zinc-blende cadmium telluride, V<sub>Te</sub>–V<sub>Te</sub> complex, charge-state-specific ground-state geometry | DFT (r2SCAN) (remark: not checked against measurements) | relaxation volume ΔV<sub>rel</sub> of the 0 charge state: -38.3 Å^3 | min. slope of formation energy vs. (001) biaxial tensile strain across orientational variants of the defect, charge 0: 46 meV/% | largest (most positive or least negative) strain derivative of the formation energy among defect orientations, (001) biaxial tension, q = 0: 97 meV/% | strain sensitivity of the defect formation energy under [110] uniaxial tensile stress, signed minimum over orientations (q = 0): 14 meV/% | maximum ∂E<sub>form</sub>/∂ε over orientations, uniaxial tension along [110] with lateral relaxation, charge state 0: 73 meV/%
3C-SiC (F-43m), Al on Si's site next to Al on Si's site, in its lowest form at each charge | DD-r²SCAN (remark: not checked against measurements) | trace of the relaxation volume tensor for q = -1, E<sub>F</sub> at the VBM: 7.5 Å^3 | relaxation volume in charge state -1 with the Fermi level at the conduction band minimum: 7.8 Å^3 | lowest (most negative or least positive) strain derivative of the formation energy among defect orientations, (001) biaxial tension, charge state -1, Fermi level at the valence band maximum: -175 meV/% | largest (most positive) strain derivative of the formation energy among defect orientations, (001) biaxial tension, charge state -1, Fermi level at the valence band maximum: -93 meV/% | strain sensitivity of the defect formation energy under [110] uniaxial tensile stress, signed minimum over orientations (q = -1, Fermi level at VBM): -98 meV/% | maximum strain derivative of the defect formation energy over orientations, uniaxial tension along [110], charge state -1, Fermi level at the VBM: -1 meV/%
rock-salt magnesia, Sc<sub>Mg</sub>–B<sub>Mg</sub> complex, charge-state-specific ground-state geometry | DD-r²SCAN (remark: not checked against measurements) | trace of the relaxation volume tensor for q = +1, E<sub>F</sub> at the VBM: 5.6 Å^3 | relaxation volume in charge state +1 with the Fermi level at the conduction band minimum: 16.0 Å^3
baddeleyite-type hafnia, Cu<sub>i</sub>–S<sub>O</sub> complex, charge-state-specific ground-state geometry | DD-r²SCAN (remark: not checked against measurements) | trace of the relaxation volume tensor for q = +2, E<sub>F</sub> at the VBM: 10.4 Å^3 | relaxation volume in charge state +2 with the Fermi level at the conduction band minimum: 12.9 Å^3